Calculated properties

Nickel at an interstitial site in zinc-blende AlP (No. 216) (neutral) was studied in HSE06 hybrid DFT (remark: rough, as an atom is too loosely held to be harmonic), where its isotropic on-site force constant of Ni equals 1.1 eV/Å².